When W4N (amorphous) (without spin, neighbours within 0.45 Å of the summed covalent radii) is calculated with DFT-r2SCAN (remark: a learned potential made the glass), the mean N-W distance is 2.12 Å and the average W-W bond length, d_W-W is 2.96 Å.